r2SCAN+rVV10 gives the band of the O-H stretch of weakly hydrogen-bonded OH bonded to two Al (mixed with the O-H stretch of OH bonded to two Al; one mode per cell) at the reacting site after the step O-H* + SiH2Cl2 → O-SiH2Cl* + HCl on surface-hydroxylated α-Al2O3(0001) with bridge-bonded OH at an areal density of 15.3 nm⁻² (lateral cell size 1.4 nm²) (remark: not checked against measurements; the product may have lower forms) an infrared intensity per cell for polarization perpendicular to the surface of 120 km/mol.
rev-vdW-DF2 gives the band of the bend of OH bonded to Ge (3 modes per cell) at the reacting site before the step O-H* + MoO2Cl2 → O-MoO2Cl* + HCl on fully passivated Ge(100)-2×1 with one OH on each dimer atom along one side of the row and one H on each along the other (lateral cell size 1.3 nm²) (remark: not checked against measurements) an infrared intensity per cell for polarization perpendicular to the surface of 92 km/mol.
PBEsol predicts that the band of the symmetric Si-Cl stretch of Cl bonded to Si (mixed with the Si-Si stretch of Si bonded to C, two Cl and Si; one mode per cell) at the reacting site after the step Si-H* + Si(nPr)Cl3 → Si-Si(nPr)Cl2* + HCl on Si(100)-(2×1)-H phase with all dimers doubly occupied as H–Si–Si–H (lateral cell size 1.2 nm²) (remark: not checked against measurements; the product may have lower forms) has an infrared intensity per cell for polarization perpendicular to the surface of 12 km/mol.
r2SCAN+rVV10 predicts that the band of the O-H stretch of weakly hydrogen-bonded OH bonded to Hf and Si (one mode per cell) at the reacting site after the step Hf-O-H* + ZrCl4 → Hf-O-ZrCl3* + HCl (earlier: HfCl4 binds at O-H and loses Cl as HCl, then H2O replaces the grafted group's Cl with OH, releasing HCl (three times)) on α-cristobalite SiO2(101) with 4.9 single silanols per nm² (1.6 nm² cell) (remark: not checked against measurements; the product may have lower forms) has an infrared intensity per cell for polarization perpendicular to the surface of 0.8 km/mol.
rev-vdW-DF2 predicts that the band of the O-H stretch of hydrogen-bonded OH bonded to two Hf (one mode per cell) at the reacting site before the step O-H* + SiMe3Cl → O-SiMe3* + HCl on hydroxylated (-111)-oriented monoclinic HfO2 surface with 2.3 × 10¹⁴ terminal and 2.3 × 10¹⁴ bridging OH per cm² (lateral cell size 1.3 nm²) (remark: not checked against measurements) has an infrared intensity per cell for polarization perpendicular to the surface of 38 km/mol.
r2SCAN+rVV10 predicts that the band of the antisymmetric deformation of CH3 bonded to C (mixed with the antisymmetric deformation of CH3 bonded to N; scissor of CH2 bonded to C and N; 10 modes per cell) at the reacting site after the step Hf(NEtMe)4 → Hf(NEtMe)3* + NEtMe* on bare (0001)-oriented β-Si3N4 surface (lateral cell size 1.5 nm²) (remark: not checked against measurements; the product may have lower forms) has an infrared intensity per cell for polarization perpendicular to the surface of 25 km/mol.
PBEsol gives the band of the N-H stretch of weakly hydrogen-bonded NH bonded to three Ga (6 modes per cell) on GaN(10-10), with one NH2 on each top Ga and one H on each top N (1.0 nm² cell) (remark: not checked against measurements) an infrared intensity per cell for polarization perpendicular to the surface of 76 km/mol.
PBEsol gives the band of the Si-H stretch of SiH bonded to three C (4 modes per cell) at the reacting site after the step Si-H* + MoO2Cl2 → Si-MoO2Cl* + HCl on 4H-SiC(0001), with one H on each top Si atom (1.0 nm² cell) (remark: not checked against measurements; the product may have lower forms; rough, from few k-points) an in-plane infrared intensity I_x + I_y per cell of 6.5 km/mol.
PBEsol gives the band of the wag of OH2 bonded to Al (the higher in wavenumber of 2 such; 2 modes per cell) on AlN(0001) slab with its topmost Al atoms present as 75% Al–OH and 25% Al–H2O (lateral cell size 1.0 nm²) (remark: not checked against measurements; the slab has an unscreened polarization field; rough, from few k-points) an in-plane infrared intensity I_x + I_y per cell of 420 km/mol.
r2SCAN+rVV10 gives the band of the antisymmetric Hf-Cl stretch of Cl bonded to Hf (mixed with the skeletal bend at In bonded to six O; antisymmetric In-O stretch of OH bonded to three In; the lower in wavenumber of 2 such; one mode per cell) at the reacting site after the step O-H* + HfCl4 → O-HfCl3* + HCl on (111)-oriented bixbyite In2O3 with a hydroxylated surface (bridging OH: 3.4 nm⁻²) (lateral cell size 1.8 nm²) (remark: not checked against measurements; the product may have lower forms; less sure, as it couples to atoms that were held) an infrared intensity per cell for polarization perpendicular to the surface of 1.2 km/mol.
r2SCAN+rVV10 gives the band of the antisymmetric C-H stretch of CH2 bonded to C and S (mixed with the antisymmetric C-H stretch of CH3 bonded to C; one mode per cell) at the reacting site after the step EtSH → SEt* + H* (EtSH dissociates at a bond to H) on clean Ru(0001) (lateral cell size 1.0 nm²) (remark: not checked against measurements; the product may have lower forms) an infrared intensity per cell for polarization perpendicular to the surface of 0.1 km/mol.
PBEsol gives the band of the bend of OH bonded to two Ta (the lower in wavenumber of 2 such; one mode per cell) on amorphous Ta2O5 with 4.7 OH per nm² (1.3 nm² cell) (remark: not checked against measurements; one small patch, and a learned potential made the glass; rough, from few k-points) an in-plane infrared intensity I_x + I_y per cell of 150 km/mol.
PBEsol predicts that the band of the bend of OH bonded to two Ga (mixed with the bend of OH bonded to Ga; the 4th highest in wavenumber of 6 such; 2 modes per cell) on hydroxylated β-Ga2O3(010) surface with 5.8 terminal and 5.8 bridging OH groups per nm² (lateral cell size 1.4 nm²) (remark: not checked against measurements) has an infrared intensity per cell for polarization perpendicular to the surface of 3.0 km/mol.
rev-vdW-DF2 gives the band of the umbrella of GeH3 bonded to Si (one mode per cell) at the reacting site after the step GeH4(g) → GeH3* + H* (at the two atoms of one dimer (bare Si and bare Si)) on clean Si0.5Ge0.5(001)-2×1 (lateral cell size 2.5 nm²) (remark: not checked against measurements; the product may have lower forms) an infrared intensity per cell for polarization perpendicular to the surface of 88 km/mol.